r2SCAN+rVV10 gives a single N2 molecule on a suspended graphene membrane with one hydrogen-passivated pore (ten atoms of two fused rings removed, 8 edge sites, one H per site) (at the transition state for permeation) an aperture expansion (mean in-plane nearest-neighbor displacement away from the guest) of 0.09 Å, a maximum displacement d_max of any atom in the sheet of 1.03 Å, a sheet distortion energy ΔE_dist of 0.16 eV and a total spin magnetic moment of 0.00 μB.